Computed values

Compound  Case  Functional  Remark  Ga 2p XPS binding energy shift vs. the mean over Ga atoms in the defect-free film [eV]
amorphous InGaZnO4 of low density (5.24 g/cm³)  Ga atom (with a share of the trapped electrons; neighbours O at 1.91, 1.92 and 1.92 Å; nearest metal Zn at 2.51 Å; 1.6 Å from the defect) at an O vacancy (charge 0; the missing O was bonded to 1 Ga and 3 Zn; nearest metals Ga at 1.6 Å, Zn at 1.7 Å, Zn at 2.5 Å, Zn at 2.6 Å and Zn at 3.7 Å)  HSE06 ΔSCF on r²SCAN geometries  not checked against measurements; a learned potential made the glass  -0.47